At the DFT (r2SCAN) level, the (101) surface of Fe2NiPd (space group P4/mmm) shows a surface energy σ of 2.14 J/m^2.